According to rev-vdW-DF2, the decomposition of surface-bound Al(CH₃)F to surface-bound Al(CH₃) and fluorine adatom on Rh(211) has a d_TS(Al-F), breaking bond of 2.56 Å, an abs(ν_imag) at the TS, rigid slab of 162 cm^-1, a net adsorbate charge at the transition state from Bader analysis of 0.66 e and a ZPE difference between transition state and initial state of -0.02 eV.
At the rev-vdW-DF2 level, dissociation of adsorbed AlF₂I into AlFI* and F* on Al-terminated Al₃Ta(110) shows a d_TS(Al-F), breaking bond of 2.64 Å, an abs(ν_imag) at the TS, rigid slab of 112 cm^-1, a net adsorbate charge at the transition state from Bader analysis of -1.32 e and a ZPE difference between transition state and initial state of -0.03 eV.
At the rev-vdW-DF2 level, dissociation of adsorbed AlF₂ into AlF* and F* on Al-terminated Al₃Ti(110) shows a d_TS(Al-F), breaking bond of 2.51 Å, an abs(ν_imag) at the TS, rigid slab of 109 cm^-1, a net adsorbate charge at the transition state from Bader analysis of -1.07 e and a ZPE difference between transition state and initial state of -0.03 eV.
At the rev-vdW-DF2 level, the reaction Al(CH3)2ClF* → Al(CH3)2Cl* + F* on Al-terminated γ-TiAl(110) shows a d_TS(Al-F), breaking bond of 2.48 Å, an abs(ν_imag) at the TS, rigid slab of 168 cm^-1, a net adsorbate charge at the transition state from Bader analysis of -1.14 e and a ZPE difference between transition state and initial state of -0.04 eV.
At the rev-vdW-DF2 level, Al(CH₃)ClF* → Al(CH₃)Cl* + F* on Al/Ir-terminated IrAl(110) shows a d_TS(Al-F), breaking bond of 4.01 Å, an abs(ν_imag) at the TS, rigid slab of 20 cm^-1, a net adsorbate charge at the transition state from Bader analysis of -0.22 e and a ZPE difference between transition state and initial state of -0.04 eV.
At the rev-vdW-DF2 level, the reaction Al(CH3)2F* → Al(CH3)2* + F* on Mo(321) shows a d_TS(Al-F), breaking bond of 2.45 Å, an abs(ν_imag) at the TS, rigid slab of 139 cm^-1, a net adsorbate charge at the transition state from Bader analysis of -0.41 e and a ZPE difference between transition state and initial state of 0.00 eV.
According to rev-vdW-DF2, the step AlF(ad) + H(ad) → Al(ad) + HF(ad) on the Al termination of RuAl(100) (remark: a lower path, on which other bonds change too, may exist) has a d_TS(Al-F), breaking bond of 2.08 Å, a d(F–H) at the transition state for the incipient bond of 1.10 Å, an abs(ν_imag) at the TS, rigid slab of 638 cm^-1, a net adsorbate charge at the transition state from Bader analysis of -0.35 e and a ZPE difference between transition state and initial state of -0.05 eV.
At the rev-vdW-DF2 level, the decomposition of surface-bound AlF₂ to surface-bound AlF and fluorine adatom on W(110) shows a d_TS(Al-F), breaking bond of 3.13 Å, an abs(ν_imag) at the TS, rigid slab of 10 cm^-1, a net adsorbate charge at the transition state from Bader analysis of -0.10 e and a ZPE difference between transition state and initial state of -0.02 eV.
At the rev-vdW-DF2 level, AlFI* → AlI* + F* on Al/Ni-terminated NiAl(110) shows a d_TS(Al-F), breaking bond of 2.73 Å, an abs(ν_imag) at the TS, rigid slab of 79 cm^-1, a net adsorbate charge at the transition state from Bader analysis of -0.14 e and a ZPE difference between transition state and initial state of -0.02 eV.
According to rev-vdW-DF2, Al(CH₃CH(CH₂)CH₃)2F* → Al(CH₃CH(CH₂)CH₃)2* + F* on the Al/Rh-terminated RhAl(110) surface has a d_TS(Al-F), breaking bond of 4.27 Å, an abs(ν_imag) at the TS, rigid slab of 44 cm^-1, a net adsorbate charge at the transition state from Bader analysis of -0.33 e and a ZPE difference between transition state and initial state of -0.01 eV.